Calculated properties

| Compound | Symmetry | Method | Energy of mixing ΔE_mix (reference states: BaP₃ and BaAs₃, both in space group P21/c) [meV/atom] |
|---|---|---|---|
| ordered BaAs₁.₂₅P₁.₇₅ | P1 | rev-vdW-DF2 | 18.06 |